Calculations on SnGeSi14C4 (Pm) with rSCAN (remark: doubtful: it includes the strain energy of another functional's geometry) yield an enthalpy of mixing ΔH_mix from the R3m end members GeSi7C2 and SnSi7C2 of -2.012 meV atom⁻¹.